Calculated properties

P42/mnm RuO2(110) on F-43m CuI(110) / r²SCAN+rVV10 / shortest distance across the interface: 1.90 Å / potential step due to the interface dipole: 0.830 eV
AuSn4(010)/hexagonal BN(0001) stack, lattice match 2 / r²SCAN+rVV10 / shortest distance across the interface: 3.20 Å / potential step due to the interface dipole: 0.434 eV
Im-3m Fe(100) on P42/mnm MgSb2O6(001) / r²SCAN+rVV10 / shortest distance across the interface: 1.98 Å / potential step due to the interface dipole: -1.68 eV
PrCd(110)/NaF(100) stack / r²SCAN+rVV10 / shortest distance across the interface: 2.56 Å / potential step due to the interface dipole: 2.09 eV
TaB(010)/B6As(10-11) stack / r²SCAN+rVV10 / shortest distance across the interface: 2.32 Å / potential step due to the interface dipole: -0.710 eV
Ru5Si3(010)/NaBr(100) stack / r²SCAN+rVV10 / shortest distance across the interface: 2.68 Å / potential step due to the interface dipole: 1.05 eV
Cu3TaTe4(110)/cubic C(110) stack / r²SCAN+rVV10 / shortest distance across the interface: 1.99 Å
Ir(100)/SrHfO3(010) stack, lattice match 3 / r²SCAN+rVV10 / shortest distance across the interface: 2.09 Å / potential step due to the interface dipole: 1.90 eV
P63/mmc Ru(0001) on P42/mnm SnO2(110) / r²SCAN+rVV10 / shortest distance across the interface: 1.97 Å / potential step due to the interface dipole: -1.21 eV
LaCuO3(10-14)/SrTiO3(110) stack / r²SCAN+rVV10 / shortest distance across the interface: 1.92 Å / potential step due to the interface dipole: 0.0685 eV
TaP(101)/MgO(100) stack, lattice match 2 / r²SCAN+rVV10 / shortest distance across the interface: 2.07 Å / potential step due to the interface dipole: 1.53 eV
BiOBr(001)/cubic C(100) stack / r²SCAN+rVV10 / shortest distance across the interface: 3.05 Å
I4/mmm Sr2TiO4(001) on R-3c LaAlO3(01-12) / r²SCAN+rVV10 / shortest distance across the interface: 2.36 Å
hexagonal BN(0001)/GaPO4(0001) stack / r²SCAN+rVV10 / shortest distance across the interface: 1.57 Å
BaMoO3(110)/ZnSe(110) stack / r²SCAN+rVV10 / shortest distance across the interface: 2.01 Å / potential step due to the interface dipole: -0.879 eV
cubic TaN(100)/Li2O(111) stack / r²SCAN+rVV10 / shortest distance across the interface: 1.95 Å / potential step due to the interface dipole: 1.82 eV
SrSn(010)/MgO(100) stack / r²SCAN+rVV10 / shortest distance across the interface: 2.62 Å / potential step due to the interface dipole: 0.629 eV
NaBr(100)/Si(100) stack / r²SCAN+rVV10 / shortest distance across the interface: 2.49 Å / potential step due to the interface dipole: -1.32 eV
SrSi6N8(010)/trigonal SiO2(10-10) stack / r²SCAN+rVV10 / shortest distance across the interface: 1.64 Å
orthorhombic BaTiO3(100)/ZnCr2O4(100) stack / r²SCAN+rVV10 / shortest distance across the interface: 1.84 Å / potential step due to the interface dipole: 0.101 eV
P63/mmc V2AlC(0001) on P63/mmc BN(0001) / r²SCAN+rVV10 / shortest distance across the interface: 2.28 Å / potential step due to the interface dipole: 1.95 eV
PtSi(101)/SiGe(110) stack / r²SCAN+rVV10 / shortest distance across the interface: 2.38 Å / potential step due to the interface dipole: 0.0310 eV
Ti3Al(10-10)/KYS2(10-14) stack / r²SCAN+rVV10 / shortest distance across the interface: 2.42 Å / potential step due to the interface dipole: 0.918 eV
W2C(101)/BAs(111)A stack, lattice match 3 / r²SCAN+rVV10 / shortest distance across the interface: 2.23 Å / potential step due to the interface dipole: 0.164 eV
Ti2AlC(0001)/GaAs(111)B stack / r²SCAN+rVV10 / shortest distance across the interface: 2.54 Å / potential step due to the interface dipole: -0.510 eV
Pnma Co2Si(001) on Fm-3m MgS(100) / r²SCAN+rVV10 / shortest distance across the interface: 2.28 Å / potential step due to the interface dipole: 1.14 eV
Co2FeAl(100)/PrOCl(001) stack / r²SCAN+rVV10 / shortest distance across the interface: 2.40 Å / potential step due to the interface dipole: 0.491 eV
HfGe2(010)/HgF2(110) stack / r²SCAN+rVV10 / shortest distance across the interface: 2.11 Å / potential step due to the interface dipole: -1.71 eV
DyH2(110)/cubic ZnS(110) stack / r²SCAN+rVV10 / shortest distance across the interface: 2.69 Å / potential step due to the interface dipole: -2.43 eV
P2/c Lu2WO6(101) on P3221 SiO2(10-10) / r²SCAN+rVV10 / shortest distance across the interface: 1.62 Å
Y2C(10-14)/Nb3Te4(10-10) stack, lattice match 2 / r²SCAN+rVV10 / shortest distance across the interface: 2.13 Å
PtAl(100)/SrS(100) stack / r²SCAN+rVV10 / shortest distance across the interface: 2.49 Å / potential step due to the interface dipole: 1.70 eV